Crystal & System & Theory & Remark & Result \\
\hline
m-Hf0.5Zr0.5O2 (-111) slab in vacuum (P21/c, 6 cation layers) & Hf and Zr in alternate planes, with 2 H2O taken up on each face, doped with 1 La for Hf and 1 interstitial H per 44 Å² cell, dopants in the second cation layer at the face with the higher vacuum level before doping & one-shot HSE06 on r2SCAN+rVV10 orbitals and geometries & not checked against measurements & solution energy E_sol referenced to h-La2O3, H2O and m-HfO2 0.861 eV per La \\
single C-for-S substitution in a freestanding 2H-WS2 monolayer strained in plane to εxx = εyy = −2% & - & r2SCAN+rVV10 & such values missed their lab check & acceptor ionization energy (0/1-) 1.12 eV; charge-state transition level (0/1-) under the CBM 0.99 eV; (0/-1) charge transition level relative to the vacuum level -4.75 eV; charge-state transition level (1-/2-) referenced to the VBM 2.63 eV; charge-state transition level (1-/2-) under the CBM -0.53 eV; (-1/-2) charge transition level relative to the vacuum level -3.23 eV \\